Tl₃TaO₄ in P6₃, #173 was studied in r2SCAN+rVV10, where its net magnetic moment equals 0.00 μB per atom.
Within vdW-DF-cx, Sr2Cu3O5 in Immm is found to have a net magnetic moment of 0.00 μB per atom.
Ba₂CuO₂F in R3̄m, #166 was studied in r²SCAN, where its net magnetic moment equals 0.00 μB per atom.
NaSn₂As₂ in R3̄m, #166 was studied in r2SCAN+rVV10, where its net magnetic moment equals 0.00 μB per atom.
Li5Pt2 in P4/mbm was studied in DFT-LDA, where its net magnetic moment equals 0.00 μB per atom.
Within r²SCAN, Li₃Be₂I₇ in C2, #5 is found to have a net magnetic moment of 0.00 μB per atom.
Within r2SCAN+rVV10, zinc-blende Sn₀.₅Si₀.₅ is found to have a net magnetic moment of 0.00 μB per atom.
Within r2SCAN+rVV10, Zn₄SbPI₂ in Pc, #7 is found to have a net magnetic moment of 0.00 μB per atom.
Within r2SCAN+rVV10, BaMgAlI₇ in P1, #1 is found to have a net magnetic moment of 0.00 μB per atom.
Within r²SCAN, V₆TcSi in Pm3̄, #200 is found to have a net magnetic moment of 0.00 μB per atom.
MgRh2O4 in P2/m was studied in r²SCAN, where its net magnetic moment equals 0.00 μB per atom.
LaLuAl2O6 in P21/m was studied in r²SCAN, where its net magnetic moment equals 0.00 μB per atom.
Within r2SCAN+rVV10, Ba3H2S2Br4 in R3m is found to have a net magnetic moment of 0.00 μB per atom.
LaTcOsGe₂ in I4̄m2, #119 was studied in r2SCAN+rVV10 (remark: the magnetic order is undecided), where its net magnetic moment equals 0.06 μB per atom.
Within r²SCAN, LuAgPb in P63mc is found to have a net magnetic moment of 0.00 μB per atom.
CsTaWN₄ in P6₃, #173 was studied in r²SCAN, where its net magnetic moment equals 0.00 μB per atom.
Within r²SCAN, MgMoAl₂ in I4/mmm, #139 is found to have a net magnetic moment of 0.00 μB per atom.
Within GGA-PBEsol, HfZrN2 in R-3m is found to have a net magnetic moment of 0.00 μB per atom.
Within r²SCAN, Ca₂Pt in Pnma, #62 is found to have a net magnetic moment of 0.00 μB per atom.
LiScP2O7 in C2 was studied in r²SCAN, where its net magnetic moment equals 0.00 μB per atom.
Within r²SCAN, strontium dibromide in P3̄m1, #164 is found to have a net magnetic moment of 0.00 μB per atom.
Within r²SCAN, AuCdPb in F4̄3m, #216 is found to have a net magnetic moment of 0.00 μB per atom.
Within r²SCAN, zinc-blende argentous fluoride is found to have a net magnetic moment of 0.00 μB per atom.
Ba4BeO3Te2 in P63/mmc was studied in r²SCAN, where its net magnetic moment equals 0.00 μB per atom.